Simulation summary

Calculations on S on the N site complexed with Zr on the Al site in AlN (charge +1, spin 1/2, about Cs symmetry, nucleus: Al with 4 N at 1.86 to 1.96 Å, 2.84 Å from the atom with the most spin) with DD-PBE0 on HSE06 geometries yield a ²⁷Al nuclear quadrupole coupling constant (NQCC) of -5.50 MHz and a N↑ − N↓ in the atom's Voronoi cell of 0.018 electrons.

With HSE06, we obtain for Hf on the Al site complexed with an Al vacancy in θ-Al₂O₃ (charge -1, spin 1/2, on the Al site with 4 O at a mean 1.77 Å and the Al site with 6 O at a mean 1.93 Å, about Cs symmetry, nucleus: Al with 4 O at 1.75 to 1.80 Å, 3.13 Å from the atom with the most spin, mean of 2 alike) a ²⁷Al nuclear quadrupole coupling constant (NQCC) of 5.66 MHz, an asymmetry of the EFG tensor of 0.44 and a N↑ − N↓ in the atom's Voronoi cell of -0.001 electrons.